First-principles data

aq. reaction forming Si(OH)₄ plus TiF₃Cl from HCl plus TiF₃(OSi(OH)₃), undissociated molecules at 1 mol/L in pure water, no explicit solvent / LC-ωPBE-D3(BJ)/SMD//B3LYP-D4 (remark: checked against only a few measurements) / Gibbs free energy of reaction at 25 °C: 6.2 kJ/mol
wurtzite GaN (P63mc), B on Ga's site next to Mn on Ga's site, charge +2, Cs symmetry, local vibrational mode: the 2nd highest of 8 found about its light atoms / HSE06 at r2SCAN's lattice / harmonic frequency: 935 1/cm
(111) facet of Y₂O₃ in the bixbyite structure, hydroxylated to 3.1 bridging OH per nm², surface Y atom (bonded to 6 O, and to Cl of the adsorbate; 1.5 Å below the adsorbate-free surface's top heavy atom; one of 4 alike) beside reacted HfCl4 (split into Cl3Hf (on O and Y) and Cl (on Y)), coverage 0.52 per nm² / HSE06 ΔSCF on r2SCAN+rVV10 geometries (remark: its lab check passed, but had no case like this; other products may be lower; less sure for a transition metal in a compound) / ΔEB(Y 3d5/2) relative to the substrate line: 0.44 eV
gas-phase ligand exchange Mo(CH2CHCH2)Cp(CO)2 + SiCl₄ → MoCpCl(CO)2 + SiCl₃CH₂CHCH₂ / r2SCAN-D4//ωB97X-D3(BJ) (remark: not checked against measurements) / enthalpy of reaction at 298 K: 89.4 kJ/mol
a parallel bilayer of GaSe-type AlSe on HfSe2 in AbC BccB stacking, sites lettered from the bottom, anions in capitals, strained to a common lattice / rev-vdW-DF2 (remark: not checked against measurements; sensitive to the choice of valence shells) / energy relative to AbC AbbA stacking: 17.07 meV per unit cell / van der Waals gap (distance between facing atomic planes): 3.235 Å
N(CH₃)₂ adsorbed on N-precovered (5.9 nm⁻²) Si-terminated NbSi₂(10-12), 1.53 nm² cell / rev-vdW-DF2 (remark: the surface itself rearranges; the layer has a lower arrangement that the search missed) / shortest N–Si bond length between adsorbate and surface: 1.80 Å / shortest N–Nb bond length between adsorbate and surface: 2.49 Å / longest C-H bond length in the adsorbate: 1.10 Å / intra-adsorbate C–N bond length: 1.48 Å
ferroelectric Pca2_1 Hf₀.₅Zr₀.₅O₂(001) film sandwiched between N-terminated TiN(111) electrodes under short-circuit conditions, 8 cation planes thick, ordered alloy, rock-salt TiN strained to fit the film, abrupt single-domain model, polarization counted from cubic fluorite, with 1/2 O added for each outermost cation at its top interface, polarized away from the top interface / RPBE on r2SCAN+rVV10 geometries (remark: the same calculation in HSE06 missed its lab check; an electrode reconstructed) / Schottky barrier for electrons ΦBn (P away from the contact): 2.87 eV / electron Schottky barrier height with polarization pointing toward the interface: 4.07 eV / hole SBH at the interface on the tail side of the polarization vector: 1.32 eV / EF − EV at the interface that the polarisation points towards: 0.13 eV
gas-phase abstraction reaction of F atoms with Hf(CH₃O)₄ to give Hf(CH₃O)₃(HCHO) and HF / ωB97X-D3(BJ) / 298 K reaction entropy at 1 bar: 52.5 J/(mol K) / ZPE contribution to the enthalpy of reaction: -14.1 kJ/mol
Sn-doped antipolar orthorhombic Pbca ZrO₂ with 6.25% of the cation sites occupied by Sn, clamped to the polar phase's (001) plane at -2% biaxial strain, in its own lowest orientation, one quasi-random Zr30Sn2O64 cell / r2SCAN+rVV10 (remark: not checked against measurements) / minimum pseudocubic lattice parameter: 4.956 Å / intermediate pseudocubic lattice constant: 5.170 Å / longest pseudocubic lattice parameter: 5.259 Å
supported 3-atom Rh cluster on adsorbate-free C54-TiSi₂(001), lowest form found, including any reaction with the surface / r2SCAN+rVV10 (remark: this method missed its lab check; may include a change of the surface itself; it reacts with the surface, and a lower structure may well be missing; the thin slab distorts; the surface is metastable, as it has a lower form) / energy per atom to break the cluster up completely into isolated adatoms on the surface: 0.11 eV / formation energy per metal atom (reference: bulk metal): -2.06 eV / average energy per atom needed to remove all atoms of the cluster from the surface to vacuum as free atoms: 7.84 eV
Co (Fm-3m), Ti_Co-N_i pair, 108-site supercell, 1.93 Å apart, sharing 4 host neighbours, N beside 5 Co / DFT (r2SCAN) / Ti magnetic moment: 0.42 μB / N magnetic moment: 0.02 μB
gas-phase dissociative ionization e⁻ + LaCp2H → LaCpH⁺ + Cp + 2 e⁻ / ωB97M-V//ωB97X-D3(BJ) (remark: not checked against measurements) / thermodynamic energy threshold E_thr at 0 K: 9.35 eV